First-principles data

Formula & Case & Method & Remark & Smallest principal static dielectric constant ε_s,min & Intermediate principal static relative permittivity & Largest principal zero-frequency dielectric constant \\
\hline
perovskite SrTiO3 & (111) film at -1% biaxial strain, space group P1, pseudocubic axes a ≤ b ≤ c, single domain at 0 K and fixed strain & PBEsol & the same calculation in r2SCAN+rVV10 missed its lab check; a very soft mode makes the permittivity uncertain normal to the film; functionals disagree over twofold along one direction; functionals disagree on whether it's polar; the soft mode is very sensitive to the pseudopotentials; the cell is polar, so this may be a frozen ferroelectric's response; its symmetry isn't settled; omits the quantum motion that keeps real SrTiO3 non-polar & 438 & 530 & 1010 \\
perovskite SrTiO3 with 1 La for Sr and 1 Li for Sr in 8 formula units & lowest arrangement found, stress-free, space group Amm2, pseudocubic axes a ≤ b ≤ c, single domain at 0 K and fixed strain & r²SCAN+rVV10 with PBEsol's Born charges and ε∞ & this method missed its lab check; the cell is polar, so this may be a frozen ferroelectric's response; omits the quantum motion that keeps real SrTiO3 non-polar & 49.0 & 84.1 & 147 \\
rutile phase of TiO₂ & (111) film clamped to the lattice of RhO2, space group C2/m, the ideal rutile cell's axes a ≤ b, single domain at 0 K and fixed strain & r²SCAN+rVV10 with PBEsol's Born charges and ε∞ & this method missed its lab check; its symmetry isn't settled; undoped rutile TiO2 comes out much too soft & 84.6 & 214 & 383 \\
anatase-phase TiO₂ with 2 Bi substituted for Ti and 1 O atom removed in a cell of 8 formula units & lowest-energy arrangement identified, zero stress, space group P1̄, ideal anatase setting with a ≤ b, monodomain, clamped (constant-strain) response at 0 K & LDA & the same calculation in r2SCAN+rVV10 missed its lab check; the anatase cell is probably only metastable & 20.8 & 27.1 & 57.7 \\
rutile-type TiO₂ with 1 Ba on the Ti sublattice and 2 F on the O sublattice per 8-formula-unit cell & lowest-energy ordering found, stress-free Imm2 structure, ideal rutile setting with a ≤ b, clamped single-domain response at 0 K & PBEsol & the same calculation in r2SCAN+rVV10 missed its lab check; the rutile cell is partly reconstructed; undoped rutile TiO2 comes out much too soft & 13.6 & 31.0 & 54.4 \\
perovskite-phase LaAlO₃ & (110)-oriented film under 0% biaxial strain, space group C2/c, pseudocubic axes with a ≤ b, single domain, 0 K, constant strain & PBEsol & not checked against measurements; its symmetry isn't settled & 25.2 & 25.3 & 30.2 \\
rutile TiO₂ with 1 Ti replaced by Sn in a supercell of 8 formula units & (110)-oriented film under -2% biaxial strain, space group C2/m, axes of the ideal rutile cell with a ≤ b, single domain, 0 K, constant strain & r²SCAN+rVV10 with PBEsol's Born charges and ε∞ & this method missed its lab check; undoped rutile TiO2 comes out much too soft & 60.0 & 64.2 & 93.7 \\
rutile TiO2 with 2 Al for Ti and 1 O vacancy in 16 formula units & lowest arrangement found, stress-free, space group Fmm2, the ideal rutile cell's axes a ≤ b, single domain at 0 K and fixed strain & LDA & the same calculation in r2SCAN+rVV10 missed its lab check; functionals disagree over twofold along one direction; functionals disagree on whether it's polar; the cell is polar, so this may be a frozen ferroelectric's response; undoped rutile TiO2 comes out much too soft & 60.1 & 102 & 438 \\
rutile-type TiO₂ with 2 Al on the Ti sublattice and 2 F on the O sublattice per 8-formula-unit cell & lowest-energy ordering found, stress-free Cm structure, ideal rutile setting with a ≤ b, clamped single-domain response at 0 K & PBEsol & the same calculation in r2SCAN+rVV10 missed its lab check; undoped rutile TiO2 comes out much too soft & 37.7 & 51.8 & 78.8 \\
Ruddlesden-Popper Sr3Ti2O7 with 4 Ca for Sr in 2 formula units & lowest arrangement found, stress-free, space group Cmc21, the ideal Ruddlesden-Popper cell's axes a ≤ b, single domain at 0 K and fixed strain & r²SCAN+rVV10 with PBEsol's Born charges and ε∞ & this method missed its lab check; a very soft mode makes the permittivity uncertain along one axis; the cell is polar, so this may be a frozen ferroelectric's response & 28.6 & 75.0 & 207 \\
perovskite-phase SrSnO₃ & coherent (001) layer, biaxial misfit strain u_m = +1%, single Pnma domain, pseudo-cubic axes ordered a ≤ b, strain-clamped response at 0 K & LDA & not checked against measurements & 15.4 & 16.4 & 17.7 \\
rutile-structured TiO₂ with 2 aluminum substituted for titanium and 1 missing oxygen atom per 8 formula units & lowest-energy ordering found, stress-free Cm structure, ideal rutile setting with a ≤ b, clamped single-domain response at 0 K & PBEsol & the same calculation in r2SCAN+rVV10 missed its lab check; a lower form of the rutile cell exists; undoped rutile TiO2 comes out much too soft & 28.2 & 29.4 & 78.3 \\
Ca₂ZrO₄ member of the Ruddlesden-Popper homologous series & (001) film at -2% biaxial strain, space group Pbca, the ideal Ruddlesden-Popper cell's axes a ≤ b, single domain at 0 K and fixed strain & PBEsol & not checked against measurements & 16.7 & 23.0 & 25.2 \\
perovskite-phase SmScO₃ & SG Pnma, relaxed to σ_ij = 0, pseudocubic a ≤ b ≤ c, one domain, 0 K, fixed strain & LDA & - & 21.4 & 24.3 & 25.2 \\
perovskite cell of 4 SrTiO₃ units with 1 of its strontium atoms replaced by cadmium & stress-free, space group P1, pseudocubic axes a ≤ b ≤ c, single domain at 0 K and fixed strain & PBEsol & the same calculation in r2SCAN+rVV10 missed its lab check; a very soft mode makes the permittivity uncertain along one axis; functionals disagree over twofold along one direction; functionals disagree on how polar it is; the cell is polar, so this may be a frozen ferroelectric's response; omits the quantum motion that keeps real SrTiO3 non-polar & 104 & 154 & 2770 \\
Zr-substituted anatase TiO₂ (1 Zr on Ti sites per 8 formula units) & (001) film at +2% biaxial strain, space group P2, the ideal anatase cell's axes a ≤ b, single domain at 0 K and fixed strain & r²SCAN+rVV10 with PBEsol's Born charges and ε∞ & this method missed its lab check; the cell is polar, so this may be a frozen ferroelectric's response & 28.2 & 75.6 & 91.4 \\